{"formula": "PtO2 on GaSe", "xc": "r2SCAN+rVV10 with HSE06 band edges", "remark": "this method failed a lab check: barrier for holes", "barrier height for holes going from GaSe to PtO₂ [eV]": 1.79}
{"formula": "In3ClF2", "sg": "P4/nmm", "xc": "r2SCAN+rVV10", "ΔH_f [eV per atom]": -1.56}
{"formula": "tetragonal SrTiN₂(001)/orthorhombic CaTiO₃(010) interface", "xc": "r2SCAN+rVV10 with HSE06 band edges", "barrier height for holes going from SrTiN₂ to CaTiO₃ [eV]": 1.57, "barrier height for electrons going from CaTiO₃ to SrTiN₂ [eV]": -0.441}
{"formula": "R-3m RbLaO2(0001) on I4/mmm Ca4P2O(001), fit 2", "xc": "r2SCAN+rVV10", "work of separation W_sep [J/m²]": 0.173, "shortest interfacial contact distance [Å]": 3.50, "interface dipole (ID) [eV]": -0.517}
{"formula": "X2 oxyorthosilicate-structured Y₂SiO₅(001)/Mo(110) interface", "xc": "r2SCAN+rVV10", "interfacial spacing d [Å]": 2.31}
{"formula": "PbTi0.25Ge0.75O3/NaSbO3 on Ca0.5Pb0.5Zr0.5Ge0.5O3(001)", "xc": "a dielectric-dependent hybrid+SOC", "remark": "this method failed a lab check: barrier for electrons", "barrier height for electrons going from PbTi₀.₂₅Ge₀.₇₅O₃ to NaSbO₃ [eV]": -1.16}
{"formula": "I41/amd LuPO4(110) on R-3m CuInO2(01-12), fit 2", "xc": "r2SCAN+rVV10 with HSE06 band edges", "barrier height for holes going from LuPO₄ to CuInO₂ [eV]": -3.51, "barrier height for electrons going from CuInO₂ to LuPO₄ [eV]": 3.09}
{"formula": "Mg₃Ba/a-HfSiO₄ gate stack", "xc": "r2SCAN with HSE06 band edges", "remark": "a learned potential made the glass; doubtful", "hole Schottky barrier [eV]": 5.26}